Simulation summary

compound, symmetry, theory, calculated E_gap [eV]
RaMnCl5, Cc, r2SCAN+U+rVV10, 1.42